Calculations on Sc2PbHfO6 (R3) with SevenNet-0 (machine-learned potential) yield a formation enthalpy of -3.04 eV atom⁻¹.
Calculations on ordered Cd0.5Hg0.5S (R3m) (at 1.5 GPa) with DFT-PBEsol (remark: without LO-TO splitting) yield a highest-frequency Γ mode without LO–TO splitting of 302 cm^-1.
Calculations on Li3BrICl (Cc) (+0.75% biaxial strain in the (100) plane) with DFT-r2SCAN yield a longest Li bond length in the first coordination shell of 2.778 Å and a perpendicular strain ε⊥ along the (100) normal of -0.553 %.
Calculations on HfTiVN3 (P3m1) with PET-OMat-S (machine-learned potential) yield a cell volume per atom of 10.1 Å^3/atom.